| Compound | Space group | Case | Theory | Curie temperature by linear response [K] |
|---|---|---|---|---|
| MnInBi2 | I-42d | transition: Curie | r2SCAN linear response, Monte Carlo | 606 |